Computed values

| crystal | space group | system | theory | remark | result |
|---|---|---|---|---|---|
| MoVS2Se2 | P-6m2, #187 | neutral vanadium vacancy (Vac_V), 24-atom cell | revPBE | - | density of states within about 0.4 eV of the Fermi energy 0.258 states/eV per atom; total magnetization of the cell 0.031 Bohr magnetons; largest local spin magnetic moment μ_spin 0.012 Bohr magnetons |
| ZrTaC2 | P4/mmm, #123 | Mn atom occupying a Ta lattice site (MnTa), 1 in 8 | PBEsol | - | density of states within about 0.4 eV of the Fermi energy 0.303 states/eV per atom; near-EF spin polarization 10.12 %; total magnetization of the cell 2.747 Bohr magnetons; largest local spin magnetic moment μ_spin 3.078 Bohr magnetons |
| Hf3Ge2 | P4/mbm | Zr substituting for Hf (4-fold site), 16.7% Zr | LDA | - | density of states within about 0.4 eV of the Fermi energy 0.651 states/eV per atom |
| TiTaNb2C4 | P4mm, #99 | neutral Ti vacancy (VTi), 32-atom cell | PBEsol | - | density of states within about 0.4 eV of the Fermi energy 0.293 states/eV per atom |
| NbSiC2 | P63mc, #186 | Ta atom occupying a Nb lattice site (TaNb), 1 in 8 | r2SCAN | - | density of states within about 0.4 eV of the Fermi energy 0.361 states/eV per atom |
| Si7C | Amm2, #38 | - | PBE | - | density of states within about 0.4 eV of the Fermi energy 0.110 states/eV per atom |
| CSi3 | P3m1, #156 | neutral Si vacancy (VSi) (next to 3 C), 36-atom cell | PBEsol | - | density of states within about 0.4 eV of the Fermi energy 0.174 states/eV per atom |
| ZrTa2C3 | P-3m1, #164 | vanadium atom occupying a Zr lattice site, 1 in 4 | PBEsol | - | density of states within about 0.4 eV of the Fermi energy 0.343 states/eV per atom |
| Ti2ZrCN2 | I4mm, #107 | - | r2SCAN | - | density of states within about 0.4 eV of the Fermi energy 0.310 states/eV per atom |
| lanthanum aluminum germanide | I41md, #109 | neutral Ge-on-Al antisite defect (GeAl), 30-atom cell | PBEsol | - | density of states within about 0.4 eV of the Fermi energy 0.355 states/eV per atom |
| Ti3InO6 | R3 | - | r2SCAN | - | density of states within about 0.4 eV of the Fermi energy 0.491 states/eV per atom; near-EF spin polarization 94.21 %; largest local spin magnetic moment μ_spin 0.758 Bohr magnetons |
| Ta2NbC3 | C2/m, #12 | - | optB88-vdW | - | density of states within about 0.4 eV of the Fermi energy 0.330 states/eV per atom |
| ordered W0.5Mo0.5Al5 | P312, #149 | neutral Al vacancy (VAl) (site 3 of 5), 36-atom cell | PBE | doubtful: the average over energy may be far from the value at the Fermi level itself, and can even change the other way | density of states within about 0.4 eV of the Fermi energy 0.273 states/eV per atom |
| HfTaSi2 | P4/mmm | - | optB88-vdW | - | density of states within about 0.4 eV of the Fermi energy 0.496 states/eV per atom |
| TaNb2N3 | P-6m2 | neutral Nb-on-Ta antisite, 24-atom cell | optB88-vdW | - | density of states within about 0.4 eV of the Fermi energy 0.111 states/eV per atom |
| WMoSi4 | Cmme | - | rev-vdW-DF2 | - | density of states within about 0.4 eV of the Fermi energy 0.129 states/eV per atom |
| Si6C5Ge | Pmm2, #25 | neutral C vacancy (VC) (site 1 of 3), 48-atom cell | PBEsol | - | density of states within about 0.4 eV of the Fermi energy 0.086 states/eV per atom |
| NbWSSe3 | Pm, #6 | - | r²SCAN+rVV10 | doubtful | density of states within about 0.4 eV of the Fermi energy 0.427 states/eV per atom |
| Co3V2Si4 | P-3m1 | neutral Si interstitial, 36-atom cell | r2SCAN | - | density of states within about 0.4 eV of the Fermi energy 0.436 states/eV per atom |
| HfTiSe4 | P-3m1 | - | LDA | - | density of states within about 0.4 eV of the Fermi energy 0.256 states/eV per atom |
| chromium nitride | I4/mmm, #139 | neutral Cr vacancy (VCr), 32-atom cell | AM05 | doubtful | density of states within about 0.4 eV of the Fermi energy 0.759 states/eV per atom; near-EF spin polarization 5.20 % |
| Ru2Al3 | I4/mmm, #139 | Ga atom occupying an Al lattice site (GaAl) (next to 9 Al and 5 Ru), 1 in 27 | r²SCAN+D3(BJ) | - | density of states within about 0.4 eV of the Fermi energy 0.279 states/eV per atom |
| YPt2Si2 | P4/nmm, #129 | neutral Pt-on-Y antisite defect (PtY), 30-atom cell | PBEsol | doubtful: the average over energy may be far from the value at the Fermi level itself, and can even change the other way | density of states within about 0.4 eV of the Fermi energy 0.409 states/eV per atom |
| C54 TiGe2 | Fddd | - | PBEsol | - | density of states within about 0.4 eV of the Fermi energy 0.377 states/eV per atom |